Relaxed structures from a DFT study of Ni on Ga's site at the Ga core of the perfect 60° dislocation in GaP (F-43m)

They can include metastable forms and reference structures, such as a clean host or a free molecule. Learned potentials proposed many of the starting structures, and made any amorphous part.

The defect in the dipole's cell (Ga287NiP288, net moment 1 μB), relaxed in r2SCAN:
576
Lattice="18.2202 -18.9769 -0.8794 21.7806 18.9769 0.4988 0 0 15.4207" pbc="T T T"
P 23.908 -0.403 -0.21
Ga 26.075 0.445 -0.197
P 22.134 -3.557 -0.001
Ga 17.626 -2.764 -0.016
Ga 24.351 -2.746 0.008
P 20.073 -6.716 0.144
Ga 22.291 -5.925 0.124
P 15.474 -3.6 0.068
P 19.842 -16.212 0.196
Ga 22.136 -15.413 0.193
P 22.295 -13.041 0.219
Ga 24.569 -12.281 0.236
Ga 17.867 -12.241 0.248
P 17.908 -9.881 0.247
P 24.618 -9.885 0.212
Ga 20.125 -9.082 0.204
P 26.871 -6.662 0.185
Ga 15.639 -5.946 0.203
Ga 29.119 -5.79 0.247
P 29.131 -3.344 0.163
Ga 15.502 -15.401 0.256
P 15.648 -13.045 0.308
Ga 26.872 -9.083 0.251
P 10.657 -0.653 0.265
Ga 13.527 -9.11 0.361
P 13.471 -6.783 0.362
Ga 11.182 -2.922 0.388
P 11.33 -9.887 0.484
Ga 31.512 -2.683 0.465
Ga 9.105 -6.128 0.591
P 38.85 -0.419 0.644
P 6.882 -6.782 0.696
P 9.092 -3.84 0.71
P 32.006 -0.316 0.741
Ga 34.494 0.487 0.706
Ga 4.973 -2.751 0.845
P 35.041 2.795 0.82
Ni 29.529 0.651 0.928
Ga 30.885 3.836 0.942
Ga 33.119 6.778 0.924
P 5.508 -0.431 1.038
Ga 7.862 0.298 1.047
Ga 1.147 0.422 1.016
P 30.893 6.126 1.018
P 8.486 2.629 1.108
P 28.852 2.786 1.09
Ga 28.668 9.882 1.126
Ga 10.913 3.315 1.231
P 10.881 5.77 1.211
Ga 26.516 6.791 1.205
P 13.132 9.077 1.23
P 26.468 9.118 1.221
P 24.351 5.941 1.303
Ga 13.128 6.652 1.28
P 19.875 9.078 1.329
Ga 15.386 9.873 1.302
Ga 22.092 9.881 1.307
P 22.143 12.244 1.337
P 15.442 12.269 1.308
Ga 24.36 13.06 1.299
P 15.631 2.727 1.409
Ga 17.848 3.541 1.437
Ga 24.5 3.587 1.354
P 17.7 5.913 1.357
Ga 19.919 6.709 1.353
Ga 17.713 13.034 1.353
P 17.892 15.407 1.416
P 24.524 15.418 1.378
Ga 20.181 16.211 1.424
P 13.868 -0.509 1.497
P 22.343 2.749 1.45
P 27.563 -0.203 1.647
Ga 16.022 0.369 1.591
P 20.557 -0.416 1.678
Ga 22.735 0.401 1.668
P 18.768 -3.566 1.933
Ga 20.958 -2.764 1.897
P 25.605 -3.476 1.969
Ga 14.349 -2.807 1.977
Ga 27.853 -2.568 2.008
Ga 18.781 -15.402 2.131
Ga 21.194 -12.24 2.147
P 21.247 -9.867 2.133
Ga 23.489 -9.079 2.13
P 16.75 -6.734 2.131
P 23.462 -6.692 2.065
Ga 18.942 -5.925 2.063
Ga 25.701 -5.871 2.088
P 16.527 -16.229 2.168
P 18.951 -13.038 2.168
P 27.995 -9.923 2.196
Ga 16.812 -9.085 2.179
P 30.259 -6.629 2.208
Ga 14.598 -12.226 2.25
P 14.615 -9.889 2.276
Ga 12.371 -6.024 2.307
Ga 32.541 -5.885 2.348
P 12.255 -3.705 2.293
Ga 10.225 -9.154 2.434
P 32.67 -3.487 2.396
P 10.201 -6.85 2.491
Ga 35.017 -2.757 2.463
Ga 5.84 -5.968 2.647
P 35.493 -0.411 2.596
Ga 37.816 0.411 2.577
P 5.925 -3.63 2.748
Ga 8.137 -2.97 2.678
Ga 31.26 0.817 2.688
Ga 34.094 3.67 2.776
P 34.17 5.993 2.839
P 2.185 -0.402 2.934
P 31.868 3.044 2.879
P 8.756 -0.704 3
Ga 4.485 0.41 2.963
P 5.004 2.748 2.997
Ga 7.361 3.472 3.03
Ga 27.736 3.639 2.996
P 7.463 5.87 3.049
Ga 29.797 6.835 2.973
P 29.773 9.143 3.031
P 27.639 5.984 3.081
Ga 9.75 6.621 3.118
Ga 12.007 9.915 3.138
P 12.175 2.61 3.196
P 14.307 5.883 3.23
Ga 23.241 6.729 3.232
P 16.519 9.078 3.238
P 23.189 9.086 3.225
Ga 25.383 9.905 3.159
P 25.412 12.247 3.21
Ga 12.62 0.24 3.315
P 25.616 2.789 3.278
Ga 14.415 3.492 3.297
P 21.047 5.92 3.284
Ga 16.546 6.694 3.272
Ga 18.759 9.866 3.257
P 18.818 12.239 3.276
Ga 21.06 13.039 3.273
P 21.245 15.404 3.339
Ga 23.496 16.234 3.321
P 19.017 2.749 3.386
Ga 21.208 3.557 3.357
Ga 26.165 0.474 3.465
P 17.208 -0.423 3.564
P 23.976 -0.392 3.592
Ga 19.386 0.394 3.562
Ga 17.626 -2.763 3.838
Ga 24.358 -2.74 3.848
P 15.474 -3.6 3.923
P 22.141 -3.552 3.852
P 19.844 -16.211 4.049
Ga 22.137 -15.412 4.047
P 20.076 -6.714 3.998
P 26.879 -6.651 4.04
Ga 22.295 -5.921 3.976
P 29.154 -3.309 4.016
Ga 15.498 -15.408 4.108
P 22.297 -13.039 4.074
Ga 24.571 -12.279 4.09
Ga 17.867 -12.242 4.103
P 17.909 -9.881 4.102
P 24.622 -9.881 4.067
Ga 20.126 -9.081 4.058
Ga 26.876 -9.076 4.104
Ga 15.639 -5.946 4.058
Ga 29.128 -5.764 4.103
P 10.657 -0.653 4.121
P 15.648 -13.05 4.162
Ga 13.527 -9.108 4.218
P 13.471 -6.781 4.218
Ga 11.181 -2.923 4.243
P 11.33 -9.882 4.342
Ga 31.558 -2.635 4.316
Ga 9.104 -6.129 4.445
P 6.881 -6.784 4.55
P 38.858 -0.419 4.489
Ga 34.48 0.454 4.527
P 9.092 -3.841 4.565
P 32.104 -0.278 4.552
Ga 4.972 -2.751 4.701
P 35.048 2.769 4.673
Ga 33.118 6.786 4.791
P 5.506 -0.431 4.893
Ga 7.86 0.298 4.902
Ga 1.15 0.422 4.865
Ga 30.889 3.844 4.864
P 30.894 6.133 4.889
P 8.486 2.629 4.963
P 28.758 2.991 4.986
Ga 26.523 6.769 5.019
Ga 28.667 9.88 4.979
Ga 10.913 3.315 5.086
P 10.882 5.771 5.066
Ga 13.129 6.653 5.136
P 13.133 9.079 5.086
P 26.471 9.103 5.059
Ga 24.496 3.584 5.196
P 17.701 5.914 5.212
P 24.353 5.936 5.151
Ga 19.92 6.709 5.207
P 19.876 9.078 5.184
Ga 15.386 9.876 5.156
Ga 22.093 9.881 5.16
P 22.142 12.244 5.192
P 15.443 12.272 5.16
Ga 17.713 13.036 5.205
Ga 24.359 13.06 5.154
P 24.523 15.418 5.233
P 15.632 2.727 5.263
P 22.341 2.748 5.294
Ga 17.849 3.542 5.289
P 17.893 15.409 5.262
Ga 20.182 16.211 5.274
P 13.868 -0.508 5.352
Ga 16.022 0.369 5.445
P 20.573 -0.415 5.514
P 27.188 -0.349 5.542
Ga 22.758 0.403 5.475
Ga 20.959 -2.764 5.748
P 18.769 -3.565 5.786
P 25.584 -3.513 5.824
Ga 14.349 -2.806 5.832
P 23.451 -6.706 5.92
Ga 18.942 -5.925 5.917
Ga 25.688 -5.895 5.945
Ga 27.838 -2.658 5.881
Ga 29.06 0.884 5.897
P 16.531 -16.23 6.019
Ga 18.781 -15.404 5.984
P 18.951 -13.04 6.022
Ga 21.193 -12.244 6.002
P 21.244 -9.872 5.988
Ga 16.813 -9.085 6.034
Ga 23.485 -9.088 5.984
P 16.751 -6.734 5.985
Ga 14.6 -12.229 6.105
P 14.617 -9.89 6.13
P 27.997 -9.919 6.051
P 30.263 -6.621 6.062
P 12.256 -3.703 6.149
Ga 12.372 -6.022 6.162
Ga 32.546 -5.879 6.2
P 32.692 -3.484 6.244
Ga 10.227 -9.148 6.292
P 10.201 -6.844 6.348
Ga 35.036 -2.751 6.317
P 35.523 -0.41 6.426
Ga 37.825 0.408 6.422
Ga 5.84 -5.969 6.501
Ga 8.137 -2.97 6.533
P 5.923 -3.631 6.603
Ga 31.339 0.713 6.6
Ga 34.101 3.659 6.625
P 31.903 2.977 6.738
P 34.177 5.984 6.693
P 2.181 -0.401 6.79
Ga 4.482 0.411 6.818
Ga 29.8 6.852 6.839
P 8.755 -0.703 6.855
P 5.003 2.749 6.851
Ga 7.361 3.473 6.885
Ga 27.651 3.77 6.917
P 7.464 5.871 6.904
P 29.773 9.157 6.89
P 27.61 6.077 6.959
Ga 9.751 6.623 6.973
Ga 12.008 9.92 6.993
Ga 25.387 9.894 7.006
P 12.177 2.611 7.051
P 25.581 2.796 7.147
P 14.308 5.884 7.085
P 21.05 5.918 7.137
Ga 16.548 6.695 7.127
Ga 23.244 6.729 7.084
P 16.519 9.08 7.092
P 23.19 9.085 7.078
Ga 18.76 9.868 7.112
P 18.817 12.242 7.131
P 25.413 12.24 7.061
Ga 21.059 13.041 7.128
Ga 12.621 0.24 7.17
P 19.018 2.748 7.239
Ga 14.417 3.492 7.152
Ga 21.209 3.554 7.21
P 21.242 15.407 7.194
Ga 23.494 16.235 7.175
P 17.215 -0.423 7.414
Ga 19.396 0.394 7.406
Ga 25.989 0.468 7.414
P 23.86 -0.419 7.472
P 22.127 -3.565 7.707
Ga 17.626 -2.764 7.692
Ga 24.344 -2.76 7.706
Ga 22.288 -5.932 7.832
P 15.475 -3.6 7.777
P 19.845 -16.212 7.904
Ga 22.137 -15.413 7.902
P 22.297 -13.04 7.929
Ga 24.571 -12.28 7.945
P 24.621 -9.883 7.922
Ga 20.124 -9.085 7.913
P 20.07 -6.72 7.853
P 26.88 -6.654 7.896
Ga 15.639 -5.946 7.912
P 29.167 -3.303 7.882
Ga 15.503 -15.411 7.962
P 15.652 -13.053 8.017
Ga 17.868 -12.245 7.958
P 17.908 -9.884 7.957
Ga 26.877 -9.078 7.96
Ga 29.132 -5.766 7.961
P 10.657 -0.651 7.976
Ga 13.527 -9.109 8.072
P 13.472 -6.782 8.072
Ga 11.181 -2.921 8.099
P 11.33 -9.885 8.196
Ga 31.609 -2.642 8.179
Ga 9.104 -6.125 8.302
P 38.852 -0.416 8.348
P 6.881 -6.779 8.407
P 9.092 -3.838 8.421
P 32.261 -0.324 8.438
Ga 34.552 0.428 8.388
P 35.064 2.761 8.524
Ga 4.97 -2.75 8.555
Ga 33.12 6.781 8.64
P 5.503 -0.43 8.748
Ga 1.146 0.421 8.723
Ga 30.899 3.825 8.69
P 30.896 6.119 8.739
Ga 7.859 0.298 8.757
P 8.485 2.63 8.818
P 28.741 3.024 8.833
Ga 28.666 9.886 8.839
Ga 10.913 3.316 8.941
P 10.882 5.772 8.92
Ga 26.503 6.802 8.91
P 13.133 9.08 8.94
P 26.464 9.127 8.929
P 24.344 5.944 9.015
Ga 13.129 6.653 8.99
P 19.877 9.078 9.039
Ga 15.387 9.878 9.011
Ga 22.095 9.88 9.015
P 22.141 12.244 9.047
P 15.443 12.275 9.016
Ga 24.36 13.057 9.006
P 15.636 2.727 9.118
Ga 17.853 3.541 9.146
Ga 24.476 3.593 9.072
P 17.704 5.913 9.066
Ga 19.923 6.709 9.063
Ga 17.713 13.039 9.062
P 17.895 15.411 9.123
P 24.521 15.417 9.088
Ga 20.183 16.214 9.132
P 13.873 -0.507 9.206
P 22.326 2.749 9.159
Ga 16.029 0.37 9.298
P 20.539 -0.422 9.383
P 27.162 -0.344 9.396
Ga 22.708 0.402 9.364
P 18.764 -3.57 9.642
Ga 20.952 -2.77 9.605
Ga 29.064 0.876 9.625
P 25.575 -3.517 9.681
Ga 14.351 -2.806 9.687
Ga 27.824 -2.657 9.729
Ga 18.785 -15.405 9.84
P 21.243 -9.874 9.843
Ga 23.484 -9.091 9.84
P 16.748 -6.736 9.84
P 23.448 -6.709 9.776
Ga 18.939 -5.929 9.773
Ga 25.685 -5.9 9.799
P 16.538 -16.231 9.875
P 18.952 -13.041 9.878
Ga 21.193 -12.245 9.857
P 27.996 -9.923 9.907
Ga 16.811 -9.088 9.889
P 30.263 -6.625 9.919
Ga 14.599 -12.232 9.957
P 14.615 -9.893 9.985
Ga 12.372 -6.022 10.016
P 12.257 -3.703 10.004
Ga 10.227 -9.149 10.145
Ga 32.548 -5.888 10.063
P 32.695 -3.496 10.121
P 10.202 -6.845 10.202
Ga 35.04 -2.754 10.183
P 35.54 -0.415 10.317
Ga 37.833 0.406 10.296
Ga 5.839 -5.964 10.357
Ga 8.137 -2.968 10.388
Ga 31.33 0.699 10.372
P 5.923 -3.627 10.458
Ga 34.097 3.652 10.465
P 34.176 5.979 10.544
P 2.176 -0.4 10.648
P 31.899 2.963 10.577
P 8.756 -0.702 10.71
Ga 4.479 0.41 10.675
P 5.001 2.748 10.708
Ga 7.359 3.472 10.741
Ga 29.802 6.844 10.689
P 29.774 9.151 10.743
Ga 27.656 3.754 10.798
P 7.463 5.87 10.759
P 27.614 6.067 10.824
Ga 9.75 6.621 10.828
Ga 12.008 9.916 10.848
P 12.177 2.611 10.906
P 14.309 5.883 10.939
P 16.519 9.081 10.947
P 23.188 9.087 10.938
Ga 25.381 9.905 10.874
P 25.411 12.248 10.921
Ga 12.624 0.241 11.024
P 25.578 2.8 11.01
Ga 14.417 3.492 11.006
P 21.047 5.919 10.998
Ga 16.548 6.695 10.981
Ga 23.24 6.73 10.951
Ga 18.76 9.869 10.967
P 18.816 12.244 10.988
Ga 21.059 13.043 10.984
Ga 23.493 16.235 11.032
P 19.018 2.749 11.101
Ga 21.209 3.556 11.08
P 21.241 15.409 11.052
P 17.209 -0.423 11.277
P 23.864 -0.416 11.334
Ga 19.387 0.394 11.279
Ga 25.996 0.478 11.288
Ga 17.626 -2.764 11.55
P 15.474 -3.6 11.633
P 22.125 -3.565 11.563
Ga 24.34 -2.758 11.566
P 20.069 -6.72 11.709
Ga 22.286 -5.932 11.688
P 29.15 -3.313 11.732
P 19.842 -16.212 11.763
Ga 15.505 -15.411 11.812
Ga 22.136 -15.414 11.76
P 22.295 -13.041 11.785
Ga 24.57 -12.282 11.801
Ga 17.867 -12.245 11.812
P 17.907 -9.884 11.812
P 24.62 -9.885 11.778
Ga 20.123 -9.086 11.768
Ga 26.874 -9.082 11.816
P 26.875 -6.659 11.751
Ga 15.639 -5.947 11.768
Ga 29.125 -5.775 11.815
P 10.659 -0.651 11.829
P 15.651 -13.052 11.871
Ga 13.527 -9.11 11.926
P 13.471 -6.783 11.927
P 11.33 -9.886 12.049
Ga 11.182 -2.921 11.953
Ga 31.573 -2.652 12.037
Ga 9.105 -6.126 12.156
P 38.85 -0.417 12.222
Ga 34.505 0.438 12.246
P 6.881 -6.778 12.26
P 9.092 -3.839 12.275
P 32.168 -0.311 12.281
Ga 4.971 -2.75 12.412
P 35.063 2.762 12.37
Ga 30.904 3.816 12.529
Ga 33.119 6.78 12.488
P 5.504 -0.43 12.603
Ga 7.86 0.298 12.612
Ga 1.145 0.421 12.587
P 30.897 6.112 12.59
P 8.485 2.629 12.673
P 28.759 2.997 12.703
Ga 28.666 9.887 12.69
Ga 10.913 3.315 12.796
P 10.881 5.77 12.776
Ga 13.129 6.651 12.845
Ga 26.508 6.794 12.772
P 13.134 9.076 12.795
P 26.466 9.122 12.786
P 17.701 5.914 12.923
P 24.348 5.94 12.875
Ga 19.92 6.71 12.921
P 19.875 9.079 12.895
Ga 15.387 9.873 12.868
Ga 22.092 9.882 12.872
P 22.141 12.246 12.902
P 15.444 12.269 12.876
Ga 17.713 13.037 12.921
Ga 24.359 13.061 12.866
P 24.522 15.419 12.944
P 15.632 2.727 12.975
P 22.341 2.751 13.024
Ga 17.849 3.541 13.004
Ga 24.498 3.588 12.953
P 17.892 15.411 12.991
Ga 20.181 16.213 12.994
P 13.869 -0.508 13.062
P 20.558 -0.416 13.247
Ga 16.023 0.369 13.157
Ga 22.736 0.406 13.239
P 27.152 -0.35 13.259
P 18.767 -3.566 13.499
P 25.571 -3.517 13.537
Ga 14.35 -2.806 13.543
Ga 20.956 -2.765 13.465
P 23.447 -6.709 13.631
Ga 18.941 -5.926 13.629
Ga 27.821 -2.661 13.584
P 16.523 -16.228 13.735
Ga 18.778 -15.405 13.698
P 18.948 -13.04 13.734
Ga 21.191 -12.245 13.713
P 21.242 -9.874 13.699
Ga 16.813 -9.084 13.744
Ga 23.483 -9.091 13.695
P 16.75 -6.734 13.696
Ga 25.682 -5.9 13.654
Ga 28.976 0.921 13.722
Ga 14.603 -12.225 13.811
P 14.617 -9.888 13.84
P 27.995 -9.924 13.762
P 30.26 -6.633 13.771
Ga 12.373 -6.022 13.872
Ga 32.542 -5.89 13.918
P 12.256 -3.703 13.859
Ga 10.229 -9.149 13.999
P 32.675 -3.494 13.977
Ga 35.017 -2.754 14.044
P 10.203 -6.845 14.057
Ga 5.84 -5.967 14.213
Ga 8.138 -2.97 14.243
P 35.478 -0.406 14.183
Ga 37.807 0.412 14.158
Ga 31.356 0.752 14.232
P 5.924 -3.63 14.313
Ga 34.12 3.671 14.306
P 31.925 2.996 14.426
P 34.18 5.992 14.396
P 2.184 -0.401 14.505
Ga 4.484 0.41 14.531
Ga 29.803 6.853 14.536
P 8.756 -0.703 14.565
P 5.003 2.748 14.564
Ga 7.36 3.472 14.596
P 7.463 5.869 14.615
P 29.775 9.157 14.595
Ga 27.721 3.746 14.7
P 27.624 6.06 14.684
Ga 9.75 6.62 14.684
Ga 12.007 9.911 14.702
Ga 25.383 9.903 14.73
P 12.175 2.61 14.761
P 14.307 5.883 14.795
Ga 16.546 6.693 14.838
Ga 23.24 6.733 14.805
P 16.519 9.078 14.804
P 23.188 9.089 14.792
Ga 18.759 9.866 14.823
P 18.818 12.239 14.844
P 25.412 12.246 14.777
Ga 21.06 13.04 14.841
Ga 12.621 0.24 14.88
P 25.626 2.783 14.872
Ga 14.415 3.492 14.862
Ga 21.208 3.556 14.934
P 21.048 5.919 14.852
P 21.244 15.405 14.908
Ga 23.495 16.235 14.888
P 19.017 2.749 14.955
P 17.209 -0.423 15.132
Ga 19.389 0.395 15.133
